crystal, system, theory, remark, O K-edge XAS peak position (5th of 5 peaks) [eV]
"amorphous multicomponent oxide with In, Ga and Zn cations in a mole ratio of 3:1:2", "O atom (neighbours In at 2.09 Å (which has 5 O), In at 2.10 Å (5 O), In at 2.15 Å (5 O)), undefected host, quenched structure no. 6, broadening width 1 eV, energies corrected to reproduce the experimental peak in ZnO", r2SCAN with a full core hole, such values missed their lab check; a learned potential made the glass, 545.7